Compound	Case	Functional	Remark	Cumulative average reaction energy up to this coverage, starting from zero [eV]	Mean reaction energy between 15.8 nm⁻² and this coverage [eV]
O adsorbed on clean Cu(100), coverage 23.7 nm⁻²	reaction 1/2 O2(g) → O(surface), 1.01 nm² supercell	RPBE//r2SCAN+rVV10	r2SCAN+rVV10 missed its lab check; a rebuilt layer, which a real surface needn't reach; its electronic state is in doubt; r2SCAN+rVV10's magnetism here may be an artefact	-0.91	-0.85